First-principles data

Ca$_3$CrN$_3$ (#176), at 5 GPa; GGA-PBE; maximum site-projected spin moment: 0.290 Bohr magnetons
GeCr2SiS6 (R3); LDA (remark: not the ground state); maximum site-projected spin moment: 3.134 Bohr magnetons
V$_4$HgO$_{10}$ (#12); PBE+U; maximum site-projected spin moment: 1.000 Bohr magnetons
Ni$_2$Ti$_2$N$_3$F$_3$ (#146); GGA-PBE; maximum site-projected spin moment: 1.365 Bohr magnetons
VSe2, sheet, +2% biaxial strain in its plane; rSCAN; maximum site-projected spin moment: 1.120 Bohr magnetons; E$_{strain}$: 8.709 meV per atom; average in-plane stress σ$_{2D}$ (+ tensile, − compressive): 2.212 N/m
FeOF (iron oxyfluoride) (#31), (001) in-plane biaxial strain of -3.6%, no out-of-plane cell relaxation; r²SCAN; maximum site-projected spin moment: 3.928 Bohr magnetons; mean in-plane stress σ$_∥$ (positive = tensile): -13.49 GPa [experiment: unstrained FeOF (P42/mnm): ordered moment 4.8 μB (for Fe, 4.2 K)]
K14Mn2O9 (P-3); r²SCAN; maximum site-projected spin moment: 4.400 Bohr magnetons
Ca$_6$MnN$_5$ (#193), antiferromagnetic order between adjacent (0001) planes; GGA-PBE; maximum site-projected spin moment: 1.718 Bohr magnetons